Compound	System	Method	Remark	Result
H3O⁺-assisted cleavage of the Si–Ge bond by HF in water for the Si(OH)3-GeH3 cluster model of SiGe	associative reaction path, 1 M etchant as a preformed complex, 3 added explicit waters	ωB97M-V/C-PCM//B3LYP-D4	this method missed its lab check; the change with temperature is unreliable; ωB97M-V's barriers for Ge and SiGe are far above those from measured etch rates	log10 of the Eyring rate per bond in s⁻¹ (80 °C, 1 mol/L of preassociated etchant) -2.2
the aqueous cleavage of the Al-N bond of Al(OH)2(H2O)-NHAl(OH)2(H2O) (a cluster model of AlN) by NH2OH (by its O)	3 further explicit waters, etchant at 1 mol/L, a path on which the metal first binds the new group	ωB97M-V/SMD//B3LYP-D4	this method missed its lab check; the change with temperature is unreliable; the metal has fewer neighbors than in many solids, so may react far more easily than its film; the metal may hold too few waters; ωB97M-V's barriers on metals are below measured ones; forms with a further bridge, which can be much lower, were left out	log10 of the Eyring rate per bond in s⁻¹ (80 °C, 1 mol/L of etchant) 3.8
HF attack on a Zr(OH)3-OZr(OH)3 cluster representing ZrO2 with Zr–O bond rupture in aqueous medium	2 additional explicit waters, etchant concentration 1 mol/L, via initial coordination of the entering group to the metal	r2SCAN-D4/SMD//B3LYP-D4	this method missed its lab check; the change with temperature is unreliable; the metal has fewer neighbors than in many solids, so may react far more easily than its film; the metal may hold too few waters; ωB97M-V's barriers on metals are below measured ones; forms with a further bridge, which can be much lower, were left out	log10 of the Eyring rate per bond in s⁻¹ (80 °C, 1 mol/L of etchant) 5.4
aqueous scission of the Si-Si bond in SiHF-Si by water, assisted by H3PO4, on the edge of a 10-atom silicon cage terminated with H, a cluster model of Si (100)	3 extra explicit H2O, [etchant] = 1 M, associative pathway	r2SCAN-D4/SMD//B3LYP-D4	this method missed its lab check; the change with temperature is unreliable	log10 of the Eyring rate per bond in s⁻¹ (80 °C, 1 mol/L of etchant) -0.9; log10 of the Eyring rate per bond in s⁻¹ (160 °C, 1 mol/L of etchant) -0.3
oxidation by H2O2(aq) combined with F⁻ of the silicon-germanium bond in the Si(OH)3-GeH3 cluster used to model SiGe	stepwise oxidation by 1 molar preassociated etchant with 3 added explicit waters	LC-ωPBE-D3(BJ)/SMD//B3LYP-D4	this method missed its lab check; the change with temperature is unreliable; ωB97M-V's barriers for Ge and SiGe are far above those from measured etch rates	log10 of the Eyring rate per bond in s⁻¹ (80 °C, 1 mol/L of preassociated etchant) -1.5
HF2⁻-induced splitting of the Zr–N bond in the oxidized zirconium nitride surface model ZrF3-NH2 under aqueous conditions	3 additional explicit waters, etchant concentration 1 mol/L, via initial coordination of the entering group to the metal	ωB97M-V/C-PCM//B3LYP-D4	this method missed its lab check; the change with temperature is unreliable; the metal has fewer neighbors than in many solids, so may react far more easily than its film; the metal may hold too few waters; ωB97M-V's barriers on metals are below measured ones	log10 of the Eyring rate per bond in s⁻¹ (80 °C, 1 mol/L of etchant) 7.2
the aqueous cleavage of the Si-O bond of Si(CH3)2(OH)-OSiH3 (a cluster model of a low-k organosilicate) by HF with H3O⁺	3 further explicit waters, etchant at 1 mol/L, its parts already together, direct path with no adduct	r2SCAN-D4/SMD//B3LYP-D4	this method missed its lab check	log10 of the Eyring rate per bond in s⁻¹ (25 °C, 1 mol/L of preassociated etchant) -2.2
H2O2-mediated cleavage of the Ge–N bond in aqueous solution (O–O bond preserved, oxidised germanium nitride surface modelled as a GeF3-NHGe(OH)3 cluster)	3 extra explicit H2O, [etchant] = 1 M, associative pathway	ωB97M-V/C-PCM//B3LYP-D4	this method missed its lab check; the change with temperature is unreliable; rough, as its top isn't a saddle	log10 of the Eyring rate per bond in s⁻¹ (80 °C, 1 mol/L of etchant) 5.2
aqueous etch step in which H3PO4 breaks the Si-O bond of the Zr-silicate cluster SiF3-OZr(OH)3	3 extra explicit H2O, [etchant] = 1 M, associative pathway	ωB97M-V/C-PCM//B3LYP-D4	this method missed its lab check; the change with temperature is unreliable; rough, as its top isn't a saddle; the metal has fewer neighbors than in many solids, so may react far more easily than its film; the metal may hold too few waters; forms with a further bridge, which can be much lower, were left out	log10 of the Eyring rate per bond in s⁻¹ (80 °C, 1 mol/L of etchant) 3.8; log10 of the Eyring rate per bond in s⁻¹ (160 °C, 1 mol/L of etchant) 5.6
aqueous hydrolysis of the Si-O bond joining SiH(CH3)2 and OSiH3 in a silylated-oxide or low-k-film cluster model, with water as the only reagent	microsolvated by 3 additional waters, in pure water, direct adduct-free channel	r2SCAN-D4/SMD//B3LYP-D4	this method missed its lab check; the change with temperature is unreliable	log10 of the Eyring rate per bond in s⁻¹ (80 °C, in pure water) -4.4; log10 of the Eyring rate per bond in s⁻¹ (160 °C, in pure water) -2.9
the aqueous cleavage of the Si-H bond of SiH2(GeH3)-H (a cluster model of SiGe) by acid hydrolysis with H3O⁺	3 further explicit waters, etchant at 1 mol/L, direct path with no adduct	LC-ωPBE-D3(BJ)/SMD//B3LYP-D4	this method missed its lab check; the change with temperature is unreliable; probably too high, as the hydronium must stay beside the bond	log10 of the Eyring rate per bond in s⁻¹ (80 °C, 1 mol/L of etchant) -8.3; log10 of the Eyring rate per bond in s⁻¹ (160 °C, 1 mol/L of etchant) -6.0
oxidation of the Si-Si bond in the silicon cluster model Si(SiH3)F2-SiH3 by H2O2 in aqueous solution	no additional explicit waters, 1 M etchant, concerted oxidation	PBE0-D3(BJ)/SMD//B3LYP-D4	this method missed its lab check; the change with temperature is unreliable; a closed shell was kept, though an open one is lower	log10 of the Eyring rate per bond in s⁻¹ (80 °C, 1 mol/L of etchant) -4.9
Si(OSiH3)(SiH3)2-H + H2O2 + HCl reaction in water oxidizing the Si-H bond (cluster model of silicon's native oxide)	stepwise oxidation by 1 molar preassociated etchant with 3 added explicit waters	LC-ωPBE-D3(BJ)/SMD//B3LYP-D4	this method missed its lab check; the change with temperature is unreliable	log10 of the Eyring rate per bond in s⁻¹ (80 °C, 1 mol/L of preassociated etchant) -7.6
Ge-Ge bond-breaking step in germanium etching by aqueous F⁻ (cluster model GeH2(GeH3)-GeH3)	no additional explicit waters, 1 M etchant, direct pathway without adduct formation	ωB97M-V/C-PCM//B3LYP-D4	this method missed its lab check; the change with temperature is unreliable; rough, as its top isn't a saddle; with so few waters the barrier may be far off; ωB97M-V's barriers for Ge and SiGe are far above those from measured etch rates	log10 of the Eyring rate per bond in s⁻¹ (80 °C, 1 mol/L of etchant) 3.2
the aqueous cleavage of the Si-N bond of Si(OSiH3)2(NH2)-NHSiH3 (a cluster model of silicon oxynitride) by F⁻ with NH4⁺	3 further explicit waters, etchant at 1 mol/L, its parts already together, associative path	ωB97M-V/C-PCM//B3LYP-D4	this method missed its lab check; the change with temperature is unreliable; ωB97M-V's Si-N barriers are far below those from measured etch rates	log10 of the Eyring rate per bond in s⁻¹ (80 °C, 1 mol/L of preassociated etchant) 5.1
Si-Si bond-breaking attack of NH2O⁻(aq) on the SiH2F-SiH3 cluster model of silicon	3 extra explicit H2O, [etchant] = 1 M, associative pathway	DLPNO-CCSD(T)/CBS//B3LYP-D4 plus ωB97M-V/SMD solvation	this method missed its lab check; the change with temperature is unreliable; rough, as its top isn't a saddle	log10 of the Eyring rate per bond in s⁻¹ (80 °C, 1 mol/L of etchant) 1.5
cleavage of the B–O bond in the borosilicate glass model cluster B(OH)2-OSi(OH)3 by aqueous H3PO4	6 extra explicit H2O, [etchant] = 1 M, associative pathway	PBE0-D3(BJ)/SMD//B3LYP-D4	this method missed its lab check; the change with temperature is unreliable	log10 of the Eyring rate per bond in s⁻¹ (80 °C, 1 mol/L of etchant) 2.8; log10 of the Eyring rate per bond in s⁻¹ (160 °C, 1 mol/L of etchant) 2.7
SiH(GeH3)(OH)-GeH3 + OH⁻ + N(CH3)4⁺ reaction (aqueous, Si-Ge cleavage, SiGe cluster model)	associative reaction path, 1 M etchant as a preformed complex, 3 added explicit waters	r2SCAN-D4/SMD//B3LYP-D4	this method missed its lab check; the change with temperature is unreliable; ωB97M-V's barriers for Ge and SiGe are far above those from measured etch rates	log10 of the Eyring rate per bond in s⁻¹ (80 °C, 1 mol/L of preassociated etchant) 4.1
Si–C bond cleavage by aqueous OH⁻ in the low-k organosilicate cluster model Si(CH3)(OH)2-CH3	3 extra explicit H2O, [etchant] = 1 M, associative pathway	ωB97M-V/C-PCM//B3LYP-D4	this method missed its lab check; the change with temperature is unreliable; B3LYP-D4 and ωB97M-V disagree, so the saddle may be misplaced	log10 of the Eyring rate per bond in s⁻¹ (80 °C, 1 mol/L of etchant) -7.1
aqueous-phase scission of the silicon–oxygen bond in Si(OH)2F-OSi(OH)3 (a molecular model for SiO2) by the F⁻ ion	4 extra explicit H2O, [etchant] = 1 M, associative pathway	PBE0-D3(BJ)/SMD//B3LYP-D4	this method missed its lab check; the change with temperature is unreliable	log10 of the Eyring rate per bond in s⁻¹ (80 °C, 1 mol/L of etchant) 3.1
the aqueous cleavage of the Hf-O bond of Hf(OH)3-OZr(OH)3 (a cluster model of doped or mixed HfO2) by F⁻	3 further explicit waters, etchant at 1 mol/L, a path on which the metal first binds the new group	LC-ωPBE-D3(BJ)/SMD//B3LYP-D4	this method missed its lab check; the change with temperature is unreliable; the metal has fewer neighbors than in many solids, so may react far more easily than its film; the metal may hold too few waters; ωB97M-V's barriers on metals are below measured ones; forms with a further bridge, which can be much lower, were left out	log10 of the Eyring rate per bond in s⁻¹ (80 °C, 1 mol/L of etchant) 4.2
aqueous cleavage of the Si-Si bond of Si(OH)3-SiH2PH2 (a cluster model of phosphorus-doped silicon) by HF	3 extra explicit H2O, [etchant] = 1 M, associative pathway	DLPNO-CCSD(T)/CBS//B3LYP-D4 plus ωB97M-V/SMD solvation	this method missed its lab check; the change with temperature is unreliable	log10 of the Eyring rate per bond in s⁻¹ (80 °C, 1 mol/L of etchant) -1.5
reaction SiH2(SiH3)-SiH3 + F⁻ (Si-Si cleavage, aqueous, Si cluster model)	4 extra explicit H2O, [etchant] = 1 M, associative pathway	DLPNO-CCSD(T)/CBS//B3LYP-D4 plus ωB97M-V/SMD solvation	this method missed its lab check; the change with temperature is unreliable	log10 of the Eyring rate per bond in s⁻¹ (80 °C, 1 mol/L of etchant) -6.5
wet-etch step in which aqueous F⁻ breaks the Si-Br bond of Si(SiH3)3-Br (a model cluster for silicon previously etched with a halogen)	4 extra explicit H2O, [etchant] = 1 M, associative pathway	ωB97M-V/C-PCM//B3LYP-D4	this method missed its lab check; the change with temperature is unreliable; rough, as its top isn't a saddle	log10 of the Eyring rate per bond in s⁻¹ (80 °C, 1 mol/L of etchant) 6.6